Computed values

r²SCAN+SOC predicts that electrons in Bi2Sn3Te2S4 [R-3m] (remark: The undoped crystal's own electrons and holes change the coefficient by 10 μV/K or more up to 10¹⁹ per cm³ at 300 K, up to 10¹⁹ at 600 K and up to 10²⁰ at 900 K, and the second set's often at heavier doping and lower temperature too. Those values, of which some even have their sign reversed, hang on the gap, and on giving electrons and holes the same relaxation time. r2SCAN usually makes a gap too narrow. HSE06 gives these bands a gap of 0.12 eV) has a Seebeck coefficient (1e+18 cm⁻³ doping, 300 K) of 29 uV/K, a Seebeck coefficient (1e+19 cm⁻³ doping, 300 K) of -102 uV/K and a Seebeck coefficient (1e+20 cm⁻³ doping, 300 K) of -37 uV/K.

HSE06+SOC gives free holes in Sr$_3$WO$_6$ [C2/m] a Seebeck coefficient (1e+18 cm⁻³ doping, 300 K) of 650 uV/K, a Seebeck coefficient (1e+19 cm⁻³ doping, 300 K) of 453 uV/K, a Seebeck coefficient (1e+20 cm⁻³ doping, 300 K) of 266 uV/K and a Seebeck coefficient (1e+21 cm⁻³ doping, 300 K) of 141 uV/K.

HSE06+SOC gives free holes in CuAlTeS [Cc] a Seebeck coefficient (1e+18 cm⁻³ doping, 300 K) of 431 uV/K, a Seebeck coefficient (1e+19 cm⁻³ doping, 300 K) of 242 uV/K, a Seebeck coefficient (1e+20 cm⁻³ doping, 300 K) of 107 uV/K and a Seebeck coefficient (1e+21 cm⁻³ doping, 300 K) of 81 uV/K.

r²SCAN+SOC gives n-type carriers in dolomite CaMg(CO$_3$)$_2$ a Seebeck coefficient (1e+18 cm⁻³ doping, 300 K) of -605 uV/K, a Seebeck coefficient (1e+19 cm⁻³ doping, 300 K) of -407 uV/K, a Seebeck coefficient (1e+20 cm⁻³ doping, 300 K) of -215 uV/K and a Seebeck coefficient (1e+21 cm⁻³ doping, 300 K) of -76 uV/K.

HSE06+SOC predicts that n-type carriers in pyrite-type SnO$_2$ [Pa-3] has a Seebeck coefficient (1e+18 cm⁻³ doping, 300 K) of -284 uV/K, a Seebeck coefficient (1e+19 cm⁻³ doping, 300 K) of -114 uV/K and a Seebeck coefficient (1e+20 cm⁻³ doping, 300 K) of -29 uV/K.

r²SCAN+SOC predicts that n-type carriers in TlBS$_2$ [R-3m] has a Seebeck coefficient (1e+18 cm⁻³ doping, 300 K) of -594 uV/K, a Seebeck coefficient (1e+19 cm⁻³ doping, 300 K) of -396 uV/K, a Seebeck coefficient (1e+20 cm⁻³ doping, 300 K) of -200 uV/K and a Seebeck coefficient (1e+21 cm⁻³ doping, 300 K) of -25 uV/K.

r²SCAN+SOC predicts that free holes in SrAs [P-62m] (remark: The undoped crystal's own electrons and holes change the coefficient by 10 μV/K or more up to 10¹⁸ per cm³ at 300 K, up to 10¹⁹ at 600 K and up to 10²⁰ at 900 K, and the second set's often at heavier doping and lower temperature too. Those values, of which some even have their sign reversed, hang on the gap, and on giving electrons and holes the same relaxation time. r2SCAN usually makes a gap too narrow. HSE06 gives these bands a gap of 0.55 eV) has a Seebeck coefficient (1e+18 cm⁻³ doping, 300 K) of 414 uV/K, a Seebeck coefficient (1e+19 cm⁻³ doping, 300 K) of 238 uV/K, a Seebeck coefficient (1e+20 cm⁻³ doping, 300 K) of 89 uV/K and a Seebeck coefficient (1e+21 cm⁻³ doping, 300 K) of 34 uV/K.

r²SCAN+SOC predicts that electrons in LaBiO3 [R3c] has a Seebeck coefficient (1e+18 cm⁻³ doping, 300 K) of -676 uV/K, a Seebeck coefficient (1e+19 cm⁻³ doping, 300 K) of -478 uV/K, a Seebeck coefficient (1e+20 cm⁻³ doping, 300 K) of -283 uV/K and a Seebeck coefficient (1e+21 cm⁻³ doping, 300 K) of -102 uV/K.

r²SCAN+SOC gives n-type carriers in BaAs$_2$ [Pc] (remark: The undoped crystal's own electrons and holes change the coefficient by 10 μV/K or more up to 10¹⁸ per cm³ at 600 K and up to 10¹⁹ at 900 K, and the second set's often at heavier doping and lower temperature too. Those values hang on the gap, and on giving electrons and holes the same relaxation time. r2SCAN usually makes a gap too narrow. HSE06 gives these bands a gap of 0.82 eV) a Seebeck coefficient (1e+18 cm⁻³ doping, 300 K) of -457 uV/K, a Seebeck coefficient (1e+19 cm⁻³ doping, 300 K) of -263 uV/K, a Seebeck coefficient (1e+20 cm⁻³ doping, 300 K) of -97 uV/K and a Seebeck coefficient (1e+21 cm⁻³ doping, 300 K) of -53 uV/K.

HSE06+SOC gives n-type carriers in TaB [Cmcm] a Seebeck coefficient (1e+18 cm⁻³ doping, 300 K) of -13 uV/K, a Seebeck coefficient (1e+19 cm⁻³ doping, 300 K) of -13 uV/K, a Seebeck coefficient (1e+20 cm⁻³ doping, 300 K) of -13 uV/K and a Seebeck coefficient (1e+21 cm⁻³ doping, 300 K) of -12 uV/K.

r²SCAN+SOC gives free holes in BiMg$_2$AlO$_6$ [R3] a Seebeck coefficient (1e+18 cm⁻³ doping, 300 K) of 767 uV/K, a Seebeck coefficient (1e+19 cm⁻³ doping, 300 K) of 569 uV/K, a Seebeck coefficient (1e+20 cm⁻³ doping, 300 K) of 371 uV/K and a Seebeck coefficient (1e+21 cm⁻³ doping, 300 K) of 182 uV/K.

r²SCAN+SOC gives holes in SrY2Si3O10 [P-1] (remark: The holes are so heavy that they may hop rather than move in bands, which the calculation assumes) a Seebeck coefficient (1e+18 cm⁻³ doping, 300 K) of 718 uV/K, a Seebeck coefficient (1e+19 cm⁻³ doping, 300 K) of 519 uV/K, a Seebeck coefficient (1e+20 cm⁻³ doping, 300 K) of 320 uV/K and a Seebeck coefficient (1e+21 cm⁻³ doping, 300 K) of 121 uV/K.

HSE06+SOC gives n-type carriers in SnS [Cmcm] a Seebeck coefficient (1e+18 cm⁻³ doping, 300 K) of -455 uV/K, a Seebeck coefficient (1e+19 cm⁻³ doping, 300 K) of -261 uV/K, a Seebeck coefficient (1e+20 cm⁻³ doping, 300 K) of -97 uV/K and a Seebeck coefficient (1e+21 cm⁻³ doping, 300 K) of -32 uV/K.

HSE06+SOC gives n-type carriers in WO$_3$ [Pbcm] a Seebeck coefficient (1e+18 cm⁻³ doping, 300 K) of -449 uV/K, a Seebeck coefficient (1e+19 cm⁻³ doping, 300 K) of -262 uV/K, a Seebeck coefficient (1e+20 cm⁻³ doping, 300 K) of -126 uV/K and a Seebeck coefficient (1e+21 cm⁻³ doping, 300 K) of -33 uV/K.

HSE06+SOC gives n-type carriers in hexagonal YGaO$_3$ [P6$_3$cm] a Seebeck coefficient (1e+18 cm⁻³ doping, 300 K) of -374 uV/K, a Seebeck coefficient (1e+19 cm⁻³ doping, 300 K) of -185 uV/K and a Seebeck coefficient (1e+20 cm⁻³ doping, 300 K) of -56 uV/K.

r²SCAN+SOC predicts that n-type carriers in UN$_2$ [Fm-3m] (remark: The undoped crystal's own electrons and holes change the coefficient by 10 μV/K or more up to 10¹⁹ per cm³ at 600 K and up to 10²⁰ at 900 K, and the second set's often at heavier doping and lower temperature too. Those values, of which some even have their sign reversed, hang on the gap, and on giving electrons and holes the same relaxation time. r2SCAN usually makes a gap too narrow. HSE06 gives these bands a gap of 1.35 eV) has a Seebeck coefficient (1e+18 cm⁻³ doping, 300 K) of -692 uV/K, a Seebeck coefficient (1e+19 cm⁻³ doping, 300 K) of -494 uV/K, a Seebeck coefficient (1e+20 cm⁻³ doping, 300 K) of -298 uV/K and a Seebeck coefficient (1e+21 cm⁻³ doping, 300 K) of -130 uV/K.

r²SCAN+SOC gives hole transport in ZrPN3 [#15] a Seebeck coefficient (1e+18 cm⁻³ doping, 300 K) of 562 uV/K, a Seebeck coefficient (1e+19 cm⁻³ doping, 300 K) of 365 uV/K, a Seebeck coefficient (1e+20 cm⁻³ doping, 300 K) of 180 uV/K and a Seebeck coefficient (1e+21 cm⁻³ doping, 300 K) of 58 uV/K.

r²SCAN+SOC predicts that free holes in BaPtSi [P2$_1$3] (remark: The undoped crystal's own electrons and holes change the coefficient by 10 μV/K or more up to 10²¹ per cm³ at 300 K, up to 10²¹ at 600 K and up to 10²¹ at 900 K, and the second set's often at heavier doping and lower temperature too. Those values hang on the overlap, and on giving electrons and holes the same relaxation time. HSE06 gives these bands no gap) has a Seebeck coefficient (1e+18 cm⁻³ doping, 300 K) of 5 uV/K, a Seebeck coefficient (1e+19 cm⁻³ doping, 300 K) of 5 uV/K, a Seebeck coefficient (1e+20 cm⁻³ doping, 300 K) of 5 uV/K and a Seebeck coefficient (1e+21 cm⁻³ doping, 300 K) of 5 uV/K.

r²SCAN+SOC predicts that holes in NaYS2 [R-3m] has a Seebeck coefficient (1e+18 cm⁻³ doping, 300 K) of 570 uV/K, a Seebeck coefficient (1e+19 cm⁻³ doping, 300 K) of 377 uV/K, a Seebeck coefficient (1e+20 cm⁻³ doping, 300 K) of 215 uV/K and a Seebeck coefficient (1e+21 cm⁻³ doping, 300 K) of 97 uV/K.

HSE06+SOC predicts that holes in LaMgSn2 [I-42m] has a Seebeck coefficient (1e+18 cm⁻³ doping, 300 K) of -1 uV/K, a Seebeck coefficient (1e+19 cm⁻³ doping, 300 K) of -1 uV/K, a Seebeck coefficient (1e+20 cm⁻³ doping, 300 K) of 1 uV/K and a Seebeck coefficient (1e+21 cm⁻³ doping, 300 K) of 14 uV/K.

r²SCAN+SOC gives n-type carriers in Al$_5$O$_3$N$_3$ [Pmm2] a Seebeck coefficient (1e+18 cm⁻³ doping, 300 K) of -447 uV/K, a Seebeck coefficient (1e+19 cm⁻³ doping, 300 K) of -256 uV/K, a Seebeck coefficient (1e+20 cm⁻³ doping, 300 K) of -101 uV/K and a Seebeck coefficient (1e+21 cm⁻³ doping, 300 K) of -34 uV/K.

r²SCAN+SOC predicts that n-type carriers in M-YNbO$_4$ has a Seebeck coefficient (1e+18 cm⁻³ doping, 300 K) of -667 uV/K, a Seebeck coefficient (1e+19 cm⁻³ doping, 300 K) of -469 uV/K, a Seebeck coefficient (1e+20 cm⁻³ doping, 300 K) of -276 uV/K and a Seebeck coefficient (1e+21 cm⁻³ doping, 300 K) of -118 uV/K.

HSE06+SOC gives holes in BaBi2O4 [C2/m] a Seebeck coefficient (1e+18 cm⁻³ doping, 300 K) of 689 uV/K, a Seebeck coefficient (1e+19 cm⁻³ doping, 300 K) of 491 uV/K, a Seebeck coefficient (1e+20 cm⁻³ doping, 300 K) of 297 uV/K and a Seebeck coefficient (1e+21 cm⁻³ doping, 300 K) of 124 uV/K.

HSE06+SOC predicts that n-type carriers in Pb$_9$TiO$_{11}$ [P4] has a Seebeck coefficient (1e+18 cm⁻³ doping, 300 K) of -413 uV/K, a Seebeck coefficient (1e+19 cm⁻³ doping, 300 K) of -224 uV/K, a Seebeck coefficient (1e+20 cm⁻³ doping, 300 K) of -95 uV/K and a Seebeck coefficient (1e+21 cm⁻³ doping, 300 K) of -25 uV/K.